Calculated properties

According to RPBE//rev-vdW-DF2, the reaction SiCl3* → SiCl2* + Cl* on Mo(110) (remark: the saddle is mainly another motion than the bond's breaking) has an activation barrier from the adsorbed reactant of 0.03 eV.
At the optB88-vdW//rev-vdW-DF2 level, the reaction (Cp)* → CHCHCHCHCH* on Ru(10-11) (remark: the same calculation in rev-vdW-DF2 missed its lab check) shows an activation barrier from the adsorbed reactant of 0.60 eV.